[r2SCAN on HSE06 geometries] GaN, fluorine–fluorine complex (F_N–F_N), charge +1, spin 1/2, about C1 symmetry, nucleus: Ga with 4 N at 1.94 to 1.95 Å, 3.2 Å from the atom with the most spin (remark: this charge is never the stable one; the isotropic part lacks core polarization; in a test radical the isotropic part was over 25% off the all-electron value): A_iso(⁶⁹Ga) = 69.6 MHz, dipolar hyperfine coupling T(⁶⁹Ga) (A∥ = A_iso + 2T) = 4.73 MHz